Calculated properties

At the DFT (PBEsol) level, interstitial O at the (110) twin boundary in MnP-type NiSi (one solute atom per 0.68 nm²) (remark: not checked against measurements) shows a segregation energy from its most stable form, which pushes one Ni off its site into an interstice, in bulk NiSi (negative if bound) (most stable site) of -0.69 eV.